Simulation summary

At the DFT (r2SCAN) level, SSc2Si (R-3m) shows a density of states within about 0.2 eV of the Fermi level of 0.263 states/eV per atom and a mean Fermi velocity of 4.877 10⁵ m/s.
According to DFT-LDA, a (110)-oriented Cu2ScY surface (P4/mmm) (9.4 Å film) (remark: doubtful) has a density of states within about 0.2 eV of the Fermi level of 0.970 states/eV per atom.
At the hybrid DFT (HSE06) level, GaHf2N (R-3m) shows a density of states within about 0.2 eV of the Fermi level of 0.291 states/eV per atom and a mean Fermi velocity of 6.297 10⁵ m/s.
At the r2SCAN+D3(BJ) level, a sheet of SbSe2 (R-3m) (1 layer) shows a density of states within about 0.2 eV of the Fermi level of 0.646 states/eV per atom.
At the DFT (PBEsol) level, a (11-20) film of PdSe (about 11 Å thick) shows a density of states within about 0.2 eV of the Fermi level of 0.474 states/eV per atom.
According to DFT-LDA, a (010)-oriented AsCoTi surface (Pnma) (3.7 Å film) has a density of states within about 0.2 eV of the Fermi level of 1.105 states/eV per atom.
According to HSE12s, the (110) surface of Nb3In (P4/mmm) (7.2 Å film) has a density of states within about 0.2 eV of the Fermi level of 0.753 states/eV per atom.
At the hybrid DFT (HSE06) level, the (110) surface of BaLa2Zn3 (P4/mmm) (10.7 Å film) (remark: doubtful) shows a density of states within about 0.2 eV of the Fermi level of 0.640 states/eV per atom.
According to optB88-vdW, a (100)-oriented GeRu2SiY surface (I4mm) (4.2 Å film) has a density of states within about 0.2 eV of the Fermi level of 0.894 states/eV per atom.
At the DFT-LDA level, Zr2TiAl (Fm-3m) shows a density of states within about 0.2 eV of the Fermi level of 1.481 states/eV per atom, a mean Fermi velocity of 1.871 10⁵ m/s, a spin polarisation near the Fermi level of 13.57 % and a largest spin moment on one atom of 0.639 μB.
According to r2SCAN+rVV10, the (110) surface of WFePt2 (P4/mmm) (7.7 Å film) has a density of states within about 0.2 eV of the Fermi level of 0.640 states/eV per atom, a spin polarisation near the Fermi level of -27.06 % and a largest spin moment on one atom of 3.393 μB.
According to hybrid DFT (HSE06), P4W (C2/c) has a density of states within about 0.2 eV of the Fermi level of 0.041 states/eV per atom.
According to hybrid DFT (HSE06), Ag4Mg2Sr (I4/mmm) (remark: doubtful) has a density of states within about 0.2 eV of the Fermi level of 0.293 states/eV per atom.
At the r2SCAN+D4 level, AsSTh (P4/nmm) shows a density of states within about 0.2 eV of the Fermi level of 0.318 states/eV per atom.
At the r2SCAN+rVV10 level, a (100)-oriented FeZr3 surface (Cmcm) (6.5 Å film) (remark: doubtful: the cells may be in different spin or electronic states, so their differences needn't come from the stated change) shows a density of states within about 0.2 eV of the Fermi level of 1.004 states/eV per atom.
At the DFT (PBEsol) level, the (001) surface of ScHfNi (Pnma) (3.8 Å film) shows a density of states within about 0.2 eV of the Fermi level of 1.378 states/eV per atom.
According to SOGGA, Sc4HfAl2 (R-3m) has a density of states within about 0.2 eV of the Fermi level of 1.140 states/eV per atom.
According to rVV10, a (10-10)-oriented Au2U surface (P6/mmm) (16.6 Å film) (remark: not the ground state) has a density of states within about 0.2 eV of the Fermi level of 1.551 states/eV per atom, a spin polarisation near the Fermi level of 71.63 % and a largest spin moment on one atom of 2.483 μB.
At the DFT (PBEsol) level, the (010) surface of FeCo6Ga3 (P21/m) (4.0 Å film) shows a density of states within about 0.2 eV of the Fermi level of 1.093 states/eV per atom, a spin polarisation near the Fermi level of -52.06 % and a largest spin moment on one atom of 2.747 μB.
According to r2SCAN+SOC, a (100)-oriented Rh5Ta4 surface (I4/mmm) (12.6 Å film) has a density of states within about 0.2 eV of the Fermi level of 0.759 states/eV per atom.
According to DFT-LDA, a (010) slab of IrTi (about 8 Å thick ({110} on the underlying tetragonal axes)) has a density of states within about 0.2 eV of the Fermi level of 1.037 states/eV per atom.
According to DFT (r2SCAN), Mo2GaC (R3m) has a density of states within about 0.2 eV of the Fermi level of 0.482 states/eV per atom and a mean Fermi velocity of 4.825 10⁵ m/s.
According to hybrid DFT (HSE06), the (001) surface of Y4CTe2 (C2/m) (21.8 Å film) has a density of states within about 0.2 eV of the Fermi level of 0.396 states/eV per atom.
At the hybrid DFT (HSE06) level, a (11-20)-oriented BaPtZn surface (P-6m2) (4.4 Å film) (remark: doubtful) shows a density of states within about 0.2 eV of the Fermi level of 0.345 states/eV per atom.